{"formula": "Ti2V3CN4", "sg": "P-6m2, #187", "xc": "PBEsol+SOC", "magnetization M [μB/atom]": 0.09}
{"formula": "Pt2CuAl", "sg": "Pmmm", "xc": "HISS", "remark": "doubtful", "Fermi-surface average of vF [10⁵ m/s]": 11.71}